1. dissociative electron capture by gaseous RuOBr<sub>2</sub> to give RuOBr + Br⁻: ωB97M-V//ωB97X-D3(BJ) (remark: not checked against measurements; a ground state's spin is unsure) thermodynamic energy threshold E<sub>thr</sub> at 0 K -0.37 eV
2. the gas-phase dissociative ionization e⁻ + EtNH2 → NHEt⁺ (rearranged) + H + 2 e⁻, parent molecule: ethylamine: ωB97M-V//ωB97X-D3(BJ) thermodynamic energy threshold E<sub>thr</sub> at 0 K 9.47 eV
3. electron attachment to an isolated SiH(OH) molecule with dissociation into neutral SiH and the OH⁻ anion: CCSD(T)//ωB97X-D3(BJ) (remark: not checked against measurements) thermodynamic energy threshold E<sub>thr</sub> at 0 K 3.35 eV
4. dissociative attachment process e + IrCl2(OH) → Cl⁻ + IrCl(OH) in the gas phase: PBE0-D3(BJ)//ωB97X-D3(BJ) (remark: not checked against measurements; a ground state's spin is unsure) thermodynamic energy threshold E<sub>thr</sub> at 0 K -0.73 eV
5. gas-phase dissociative ionization e⁻ + Ga(CH2SiMe3)Cl2 → Ga(CH2SiMe3)Cl + Cl⁺ + 2 e⁻: ωB97M-V//ωB97X-D3(BJ) (remark: not checked against measurements) thermodynamic energy threshold E<sub>thr</sub> at 0 K 17.36 eV
6. gas-phase dissociative ionization e⁻ + Si(allyl)Cl3 → Si(allyl)Cl2 + Cl⁺ + 2 e⁻: r²SCAN-D4//ωB97X-D3(BJ) (remark: not checked against measurements) thermodynamic energy threshold E<sub>thr</sub> at 0 K 17.67 eV
7. gas-phase dissociative electron attachment e⁻ + SiF(NMe2) → SiF + NMe2⁻: r²SCAN-D4//ωB97X-D3(BJ) (remark: not checked against measurements) thermodynamic energy threshold E<sub>thr</sub> at 0 K 3.57 eV
8. gas-phase dissociative ionization e⁻ + MeCN → CMe + N⁺ + 2 e⁻, parent molecule: acetonitrile: B2GP-PLYP-D3(BJ)//ωB97X-D3(BJ) (remark: this method's mean absolute error is over its lab check's limit) thermodynamic energy threshold E<sub>thr</sub> at 0 K 23.73 eV
9. gas-phase ion-pair process e⁻ + SiCl<sub>3</sub>(NH<sub>2</sub>) → SiCl<sub>3</sub>⁺ + NH<sub>2</sub>⁻ + e⁻: ωB97M-V//ωB97X-D3(BJ) (remark: not checked against measurements) thermodynamic energy threshold E<sub>thr</sub> at 0 K 11.82 eV
10. gas-phase dissociative ionization e⁻ + WCp(CO)2(NO) → W(CO)2(NO)⁺ + Cp + 2 e⁻: B2GP-PLYP-D3(BJ)//ωB97X-D3(BJ) (remark: not checked against measurements) thermodynamic energy threshold E<sub>thr</sub> at 0 K 12.86 eV
11. the gas-phase dissociative electron attachment e⁻ + EtPO3H2 → CH2P(O)(OH)2⁻ + CH3, parent molecule: ethylphosphonic acid: CCSD(T)//ωB97X-D3(BJ) (remark: not checked against measurements) thermodynamic energy threshold E<sub>thr</sub> at 0 K 1.96 eV
12. electron-impact cracking of GaF(NH<sub>2</sub>) gas to GaF⁺ + NH<sub>2</sub> + 2e⁻: B2GP-PLYP-D3(BJ)//ωB97X-D3(BJ) (remark: not checked against measurements) thermodynamic energy threshold E<sub>thr</sub> at 0 K 11.73 eV
13. dissociative electron capture by gaseous HfFCl to give HfF + Cl⁻: CCSD(T)//ωB97X-D3(BJ) (remark: not checked against measurements; spin-contaminated) thermodynamic energy threshold E<sub>thr</sub> at 0 K 1.45 eV
14. the gas-phase dissociative electron attachment e⁻ + TaFCl2 → TaCl2 + F⁻: ωB97M-V//ωB97X-D3(BJ) (remark: not checked against measurements; a ground state's spin is unsure; spin-contaminated) thermodynamic energy threshold E<sub>thr</sub> at 0 K 3.23 eV
15. gas-phase dissociative ionization e⁻ + CF2=CFCH=CH2 → CH2CHCFCF⁺ (rearranged) + F + 2 e⁻, parent molecule: 1,1,2-trifluoro-1,3-butadiene: r²SCAN-D4//ωB97X-D3(BJ) thermodynamic energy threshold E<sub>thr</sub> at 0 K 12.47 eV
16. gas-phase dissociative electron attachment e⁻ + As(OMe)3 → As(OMe)2 + OCH3⁻: r²SCAN-D4//ωB97X-D3(BJ) (remark: not checked against measurements) thermodynamic energy threshold E<sub>thr</sub> at 0 K 1.71 eV
17. the gas-phase dissociative ionization e⁻ + AlCl2(hfac) → AlCl2 + hfac⁺ (rearranged) + 2 e⁻, hfac: hexafluoroacetylacetonato: B2GP-PLYP-D3(BJ)//ωB97X-D3(BJ) (remark: not checked against measurements) thermodynamic energy threshold E<sub>thr</sub> at 0 K 16.03 eV
18. the gas-phase dissociative ionization e⁻ + SF → S + F⁺ + 2 e⁻: ωB97M-V//ωB97X-D3(BJ) (remark: not checked against measurements) thermodynamic energy threshold E<sub>thr</sub> at 0 K 21.18 eV
19. gas-phase dissociative electron attachment e⁻ + Te(OH)(OEt) → Te(OEt) + OH⁻: B2GP-PLYP-D3(BJ)//ωB97X-D3(BJ) (remark: not checked against measurements) thermodynamic energy threshold E<sub>thr</sub> at 0 K 1.08 eV
20. dissociative electron ionisation of an isolated MoO<sub>2</sub>(NH<sub>2</sub>)<sub>2</sub> molecule giving neutral MoO(NH<sub>2</sub>)<sub>2</sub>, O⁺ and 2 outgoing electrons: PBE0-D3(BJ)//ωB97X-D3(BJ) (remark: not checked against measurements; a ground state's spin is unsure) thermodynamic energy threshold E<sub>thr</sub> at 0 K 20.51 eV
21. gas-phase ion-pair process e⁻ + SiH(NH<sub>2</sub>)<sub>2</sub> → SiH(NH<sub>2</sub>)⁺ + NH<sub>2</sub>⁻ + e⁻: r²SCAN-D4//ωB97X-D3(BJ) (remark: not checked against measurements) thermodynamic energy threshold E<sub>thr</sub> at 0 K 10.60 eV
22. electron-impact fragmentation of ZnH(SiH<sub>3</sub>) gas into the cation Zn(SiH<sub>3</sub>)⁺ and the atomic anion H⁻: ωB97M-V//ωB97X-D3(BJ) (remark: not checked against measurements) thermodynamic energy threshold E<sub>thr</sub> at 0 K 9.29 eV
23. the gas-phase ion-pair formation e⁻ + Si(NMe2)(OMe)3 → Si(NMe2)(OMe)2⁺ + OCH3⁻ + e⁻: B2GP-PLYP-D3(BJ)//ωB97X-D3(BJ) (remark: not checked against measurements) thermodynamic energy threshold E<sub>thr</sub> at 0 K 9.27 eV
24. the gas-phase ion-pair formation e⁻ + SiF3(NHMe) → SiF3⁻ + NHMe⁺ (rearranged) + e⁻: PBE0-D3(BJ)//ωB97X-D3(BJ) (remark: not checked against measurements) thermodynamic energy threshold E<sub>thr</sub> at 0 K 8.40 eV
25. the gas-phase dissociative electron attachment e⁻ + Nb(NtBu)(NEt2) → Nb(NtBu)⁻ + NEt2: r²SCAN-D4//ωB97X-D3(BJ) (remark: not checked against measurements; a ground state's spin is unsure) thermodynamic energy threshold E<sub>thr</sub> at 0 K 2.47 eV
26. the gas-phase dissociative ionization e⁻ + Pt(C2H4)(CO)3 → Pt(CO)3 + C2H4⁺ + 2 e⁻: PBE0-D3(BJ)//ωB97X-D3(BJ) (remark: not checked against measurements) thermodynamic energy threshold E<sub>thr</sub> at 0 K 10.62 eV
27. the gas-phase dissociative electron attachment e⁻ + HfMe(OMe) → Hf(OMe) + CH3⁻: ωB97M-V//ωB97X-D3(BJ) (remark: not checked against measurements) thermodynamic energy threshold E<sub>thr</sub> at 0 K 2.88 eV
28. the gas-phase ion-pair formation e⁻ + BCl2(OPh) → BCl(OPh)⁺ + Cl⁻ + e⁻: B2GP-PLYP-D3(BJ)//ωB97X-D3(BJ) (remark: not checked against measurements) thermodynamic energy threshold E<sub>thr</sub> at 0 K 8.05 eV
29. the gas-phase dissociative electron attachment e⁻ + Zr(MeCp)Me(OMe) → ZrMe(OMe)⁻ + MeCp: ωB97M-V//ωB97X-D3(BJ) (remark: not checked against measurements) thermodynamic energy threshold E<sub>thr</sub> at 0 K 3.99 eV
30. gas-phase dissociative electron attachment e⁻ + Sn(OMe)4 → Sn(OMe)3⁻ + OCH3: B2GP-PLYP-D3(BJ)//ωB97X-D3(BJ) (remark: not checked against measurements) thermodynamic energy threshold E<sub>thr</sub> at 0 K 0.03 eV
31. gas-phase dipolar dissociation e⁻ + CoCl(CO)<sub>3</sub> → CoCl(CO)<sub>2</sub>⁻ + CO⁺ + e⁻: r²SCAN-D4//ωB97X-D3(BJ) (remark: not checked against measurements; a ground state's spin is unsure) thermodynamic energy threshold E<sub>thr</sub> at 0 K 12.84 eV
32. electron-impact cracking of GaH<sub>2</sub>(AsH<sub>3</sub>) gas to GaH(AsH<sub>3</sub>)⁺ + H + 2e⁻: r²SCAN-D4//ωB97X-D3(BJ) (remark: not checked against measurements) thermodynamic energy threshold E<sub>thr</sub> at 0 K 9.31 eV